## Fe6Ge2P in P-62m
GGA-PBEsol results
D(E) averaged from about 0.2 eV below to about 0.2 eV above E_F: 0.819 states/eV per atom
spin polarization near E_F: -80.22 %
arithmetic mean of the Voigt and Reuss shear moduli: 81.57 GPa
aggregate Young's modulus Y (VRH): 216.2 GPa
C11: 325.4 GPa
C12: 163.4 GPa

## W3RuIr2 in P4/mmm, (101) slab, 10.7 Å thick layer
r²SCAN+SOC results
D(E) averaged from about 0.2 eV below to about 0.2 eV above E_F: 0.818 states/eV per atom

## Ti4C2O in C2/m, (001) slab, 9.2 Å thick layer
optB88-vdW results
D(E) averaged from about 0.2 eV below to about 0.2 eV above E_F: 0.789 states/eV per atom

## Sr2CaGa2Ge2 in Immm
r²SCAN results
D(E) averaged from about 0.2 eV below to about 0.2 eV above E_F: 0.257 states/eV per atom

## HfZrW2C4 in C2/m, (010) slab, 7.9 Å thick layer
GGA-PBEsol results
D(E) averaged from about 0.2 eV below to about 0.2 eV above E_F: 0.467 states/eV per atom

## AgCuIn2Bi2 in F222, (110) slab, 4.8 Å thick layer
r²SCAN+SOC results
D(E) averaged from about 0.2 eV below to about 0.2 eV above E_F: 0.220 states/eV per atom

## Sc5GeS5, (100) film, about 11 Å thick (on the ordered crystal's own axes), with In for the outermost Sc
GGA-PBEsol results
D(E) averaged from about 0.2 eV below to about 0.2 eV above E_F: 0.127 states/eV per atom

## LaZn4 in Cmcm
r²SCAN+SOC results
D(E) averaged from about 0.2 eV below to about 0.2 eV above E_F: 0.528 states/eV per atom

## MoCr in Pm-3m, (110) slab, 8.4 Å thick layer
HSE12s results
D(E) averaged from about 0.2 eV below to about 0.2 eV above E_F: 0.660 states/eV per atom

## IrCo2Ga in F-43m, (110) surface, 8.2 Å film
HSE06 results
D(E) averaged from about 0.2 eV below to about 0.2 eV above E_F: 0.282 states/eV per atom
spin polarization near E_F: 0.22 %
largest local spin magnetic moment μ_spin: 2.357 Bohr magnetons

## Nb3MoCN2 in Immm, (100) slab, 6.5 Å thick layer
WC results
D(E) averaged from about 0.2 eV below to about 0.2 eV above E_F: 0.541 states/eV per atom

## Y2Ni2Cu3 in C2/m, (100) slab, 13.2 Å thick layer
LDA results
D(E) averaged from about 0.2 eV below to about 0.2 eV above E_F: 0.556 states/eV per atom

## ZrCrB in P4/nmm, (001) slab, 6.7 Å thick layer
LDA (VWN) results
D(E) averaged from about 0.2 eV below to about 0.2 eV above E_F: 0.932 states/eV per atom

## Li2CuSn2 in I4_1/amd, (101) slab, 8.6 Å thick layer
GGA-PBEsol results
D(E) averaged from about 0.2 eV below to about 0.2 eV above E_F: 0.335 states/eV per atom

## IrCo4Pt in P-3m1
HSE06 results
D(E) averaged from about 0.2 eV below to about 0.2 eV above E_F: 0.446 states/eV per atom
spin polarization near E_F: -48.53 %
largest local spin magnetic moment μ_spin: 2.129 Bohr magnetons

## AlB2-type MgB2 in P6/mmm, (10-11) surface, 10.6 Å film
rMS-RPBEl results
D(E) averaged from about 0.2 eV below to about 0.2 eV above E_F: 0.242 states/eV per atom

## TaAu5 in C2/m
vdW-DF3-opt1 results
D(E) averaged from about 0.2 eV below to about 0.2 eV above E_F: 0.467 states/eV per atom

## ZrRuNiIn in F-43m, (110) surface, 9.0 Å film
GGA-PBEsol results
D(E) averaged from about 0.2 eV below to about 0.2 eV above E_F: 0.614 states/eV per atom

## TaPt8 in I4/mmm, (001) surface, 5.9 Å film
LDA results
D(E) averaged from about 0.2 eV below to about 0.2 eV above E_F: 0.962 states/eV per atom

## CoCu3Al5 in I-4m2, (100) surface, 6.0 Å film
GGA-PBEsol results
D(E) averaged from about 0.2 eV below to about 0.2 eV above E_F: 0.447 states/eV per atom
largest local spin magnetic moment μ_spin: 0.000 Bohr magnetons

## Y3Au2Ag3 in P-62m, (10-10) slab, 6.4 Å thick layer
TM results
D(E) averaged from about 0.2 eV below to about 0.2 eV above E_F: 0.802 states/eV per atom

## YRu2CP in Cmcm, (100) slab, 7.5 Å thick layer
HSE06 results
D(E) averaged from about 0.2 eV below to about 0.2 eV above E_F: 0.501 states/eV per atom

## HfZrCuSi4 in Cmcm, (001) surface, 3.7 Å film
GGA-PBEsol results
D(E) averaged from about 0.2 eV below to about 0.2 eV above E_F: 0.512 states/eV per atom

## Ba8ZnGa2 in C2/m, (110) slab, 11.0 Å thick layer
r²SCAN+D4 results
D(E) averaged from about 0.2 eV below to about 0.2 eV above E_F: 1.013 states/eV per atom

## La2AsSb in P4/mmm, (110) surface, 12.6 Å film
HSE06 results
D(E) averaged from about 0.2 eV below to about 0.2 eV above E_F: 0.035 states/eV per atom

## Nb8In in I4/mmm
optB88-vdW results
D(E) averaged from about 0.2 eV below to about 0.2 eV above E_F: 1.043 states/eV per atom

## PtCuAl4 in C2/m, (100) surface, 20.2 Å film
r²SCAN+D3(BJ)-ATM results
D(E) averaged from about 0.2 eV below to about 0.2 eV above E_F: 0.358 states/eV per atom

## Hf5MnRh4 in P4/mmm
GGA-PBEsol results
remark: doubtful
D(E) averaged from about 0.2 eV below to about 0.2 eV above E_F: 0.744 states/eV per atom

## AlSnS2 in I4/mcm, (100) slab, 15.6 Å thick layer
HSE06 results
D(E) averaged from about 0.2 eV below to about 0.2 eV above E_F: 0.127 states/eV per atom

## Rh6Al2B in Fm-3m, (111) slab, 13.5 Å thick layer
r²SCAN+SOC results
D(E) averaged from about 0.2 eV below to about 0.2 eV above E_F: 0.701 states/eV per atom

## AuSnBi in F-43m, (110) slab, 12.1 Å thick layer
vdW-DF3-opt2 results
remark: doubtful
D(E) averaged from about 0.2 eV below to about 0.2 eV above E_F: 0.438 states/eV per atom

## Nb2MoTe6 in C2/m
r²SCAN+D3(BJ) results
remark: doubtful
D(E) averaged from about 0.2 eV below to about 0.2 eV above E_F: 0.291 states/eV per atom